First-principles data

interstitial-type O defect near the boundary of non-crystalline ZrO2 on non-crystalline Al2O3, 4.9 Å into the amorphous Al2O3 from interface 1, bonded to 2 Al + 1 O at charge +2, bonded to 4 Al at charge -2; r2SCAN (remark: one site in one model; one charge is only metastable; the glass itself may hold the carrier; the same calculation in HSE06 missed its lab check); thermodynamic transition level ε(+1/0) relative to the valence band maximum of amorphous ZrO2: 0.14 eV